- CaInAl (space group P63mc): DFT (r2SCAN) volume per atom 24.6 A^3/atom